Computed values

Task: estimate the DFT-HSE06 result for Ra4Ba2As3I3 (P-1).
Answer: volume 44.8 Å3/atom

Task: estimate the MACE-MPA-0 (machine-learned potential) result for BaScGaTe4 (P-42m).
Answer: volume 38.2 Å3/atom